First-principles data

hexagonal zinc(II) sulfide
functional: r2SCAN
ΔE relative to the ZB phase: 2.38 meV/atom

ordered Sn₀.₅Si₀.₅O₂ in Cmmm, #65
functional: PBEsol
bulk modulus K: 241 GPa

CuAl₆ in R3̄, #148, same cell size and shape as AgAl₆
functional: PBEsol
intrinsic resistivity at 300 K: 7.6 μΩ·cm

In in I4/mmm, at 1 GPa
functional: PBEsol
ρλ figure of merit for basal-plane transport: 6.537 10⁻¹⁶ Ω m²
out-of-plane (c-axis) ρλ product: 7.382 10⁻¹⁶ Ω m²

K2S in Fm-3m, at 8 GPa
functional: PBEsol
isotropic Poisson ratio (VRH): 0.439
longitudinal sound speed in the polycrystalline material: 5.074 km s⁻¹
transverse elastic wave velocity in the polycrystal: 1.674 km s⁻¹
elastic Debye temperature θ_D: 191.9 K

antifluorite disodium selenide, at 1 GPa
functional: PBEsol
remark: doubtful
hole effective mass m_h* harmonically averaged over directions: 0.729 m₀

caesium silver bismuth chloride double perovskite in Fm3̄m, #225
functional: r2SCAN
unit-cell parameter a: 10.80 Å
crystal density: 4.189 g/cm^3
mean NN distance: 2.921 Å
measured: a = 10.777 Å (double perovskite)

cubic rubidium sulphide
functional: revPBE+D3(BJ)
calculated band gap: 2.21 eV

α-caesium chloride, at 6 GPa
functional: PBEsol
calculated E_g^dir: 4.814 eV
measured: CsCl (Pm-3m) at ambient pressure: band gap 8.2 eV

NiAs-type AuSn, at 6 GPa
functional: r2SCAN
calculated band gap: 0.00 eV
measured: AuSn (B8_1, P63/mmc) at ambient pressure: band gap 0 eV (a metal, no gap)

indium(III) nitride, uniaxial strain ε = +0.5% along [0001]
functional: PBEsol
calculated band gap: 0.00 eV
measured: unstrained InN (wurtzite, P63mc): band gap 0.7 eV (298 K, approximate)

indium monoiodide in Cmcm, #63
functional: PBEsol
elastic Debye temperature θ_D: 141.9 K